According to r2SCAN, from the Fermi surface, LaIr2B2 (Fddd) has an average unscreened plasma frequency of 3.68 eV. At the r2SCAN+rVV10, from the Fermi surface level, β-PdBi2 shows an average unscreened plasma frequency of 6.46 eV. According to r2SCAN, from the Fermi surface, awaruite (FeNi3) has an average unscreened plasma frequency of 6.97 eV. According to PBEsol, from the Fermi surface, Rh3InPb2 (P-6m2) has an average unscreened plasma frequency of 4.24 eV. According to PBEsol, from the Fermi surface, OsGa2Sn (P4_2/mnm) has an average unscreened plasma frequency of 0.99 eV. According to r2SCAN+rVV10, from the Fermi surface, KLa2GeCl2 (P-3m1) has an average unscreened plasma frequency of 2.76 eV. At the r2SCAN, from the Fermi surface level, Y2C2I (C2/c) shows an average unscreened plasma frequency of 2.84 eV. At the r2SCAN, from the Fermi surface level, ThPaPt2 (P2_1/c) shows an average unscreened plasma frequency of 2.47 eV. According to r2SCAN, from the Fermi surface, SnTaS2 (P6_3/mmc) has an average unscreened plasma frequency of 4.36 eV. At the r2SCAN+rVV10, from the Fermi surface level, Pd4S (P-42_1c) shows an average unscreened plasma frequency of 2.64 eV. At the r2SCAN, from the Fermi surface level, V6CoGa4 (P4/mmm) shows an average unscreened plasma frequency of 3.36 eV. According to r2SCAN+rVV10, from the Fermi surface, PdPt2In3 (Cmmm) has an average unscreened plasma frequency of 5.76 eV. According to r2SCAN, from the Fermi surface, FeIr5 (P4/mmm) has an average unscreened plasma frequency of 5.97 eV. At the r2SCAN+rVV10, from the Fermi surface level, NdAgSb2 (P4/nmm) shows an average unscreened plasma frequency of 4.61 eV. At the r2SCAN+rVV10, from the Fermi surface level, VP2 (C2/m) shows an average unscreened plasma frequency of 1.19 eV. At the r2SCAN, from the Fermi surface level, RbW3O9 (P6/mmm) shows an average unscreened plasma frequency of 3.58 eV. At the r2SCAN+rVV10, from the Fermi surface level, PdBi4I2 (I4/mcm) shows an average unscreened plasma frequency of 2.97 eV. According to r2SCAN, from the Fermi surface, TiGeSb (P4/nmm) has an average unscreened plasma frequency of 4.04 eV. At the r2SCAN+rVV10, from the Fermi surface level, TcP2 (Pnnm) shows an average unscreened plasma frequency of 3.45 eV. According to PBEsol, from the Fermi surface, Li3SrGeN2 (P2_1/m) has an average unscreened plasma frequency of 2.85 eV. At the r2SCAN+rVV10, from the Fermi surface level, Y2Zn3Si (P6/mmm) shows an average unscreened plasma frequency of 4.30 eV. At the r2SCAN+rVV10, from the Fermi surface level, LuY2IrI3 (P21/m) shows an average unscreened plasma frequency of 1.62 eV. According to r2SCAN, from the Fermi surface, Zr6RuBi2 (P-62m) has an average unscreened plasma frequency of 2.93 eV. At the r2SCAN, from the Fermi surface level, MnFeIr4 (P4/mmm) shows an average unscreened plasma frequency of 4.67 eV.